First-principles data

- CaGeTe2 [#123]: PET-OMAD-S (machine-learned potential) configurational energy (R-3m ordering taken as zero) -23.55 meV/atom
- Na2BrI [R-3m], P2/m order with 50% unlike pairs: HSE06 hybrid DFT configurational energy (R-3m ordering taken as zero) -0.003 meV/atom
- LiYbTe2 [#74]: r2SCAN meta-GGA configurational energy (R-3m ordering taken as zero) 53.65 meV/atom
- TiAg [#74]: EAM (force field) configurational energy (R-3m ordering taken as zero) 14.44 meV/atom
- ordered LaP0.5As0.5 [#74]: GGA-PBEsol configurational energy (R-3m ordering taken as zero) 2.794 meV/atom
- Ba4AgAu2Bi [#160], R3m ordering, 25% unlike pairs: r2SCAN+SOC (remark: doubtful: it includes the strain energy of another functional's geometry) configurational energy (R-3m ordering taken as zero) -0.524 meV/atom
- La4AgZn2Al [#12], C2/m-ordered: HSE06 hybrid DFT (remark: doubtful: it includes the strain energy of another functional's geometry) configurational energy (R-3m ordering taken as zero) -2.097 meV/atom
- CdSn3Se4 [#166], R3m ordering, 25% unlike pairs: GGA-PBEsol configurational energy (R-3m ordering taken as zero) 0.315 meV/atom